DFT results

Compound	Symmetry	Case	Method	Volume [Å³ per atom]
TaW2Mo3	Pm	-1.5% uniaxial strain along [100]	EAM (force field)	16.0
Ni6Si2Ge	P-6	at 10 GPa	PBEsol	10.5
Ga4PAs3	Amm2	-	PET-MAD-S 1.6 (machine-learned potential)	22.2
Ti2MnCo	P4/mmm	-	LDA	12.2